Calculated properties

Within PBEsol on HSE06 geometries, a vacancy of Zn next to interstitial H in wurtzite ZnO [P63mc] (charge +1, spin 1, about Cs symmetry, nucleus: Zn with 4 O at 1.94 to 2.02 Å, 2.02 Å from the atom with the most spin, mean of 2 alike) is found to have a quadrupole coupling constant of ⁶⁷Zn of 9.10 MHz and a spin density integrated over the atom's Voronoi cell of 0.019 electrons. Within DD-PBE0 on HSE06 geometries, the complex formed by a Sn atom occupying a Ga lattice site and a Ga vacancy in monoclinic IGZO [P2/m] (Ga and Zn ordered in rows, charge -1, spin 1/2, about C1 symmetry, nucleus: Zn with 4 O at 1.96 to 1.99 Å, 1.99 Å from the atom with the most spin) (remark: this charge is never the stable one) is found to have a quadrupole coupling constant of ⁶⁷Zn of 10.6 MHz and a spin density integrated over the atom's Voronoi cell of 0.003 electrons.